Calculated properties

Calculations on hexagonal MgNH [P6/m, #175] with r2SCAN yield a gap slope with pressure of 56.7 meV/GPa, a theoretical gap slope with log volume of -2.92 eV, a theoretical least direct gap slope with log volume of -3.41 eV and a hydrostatic bulk modulus of 51.4 GPa.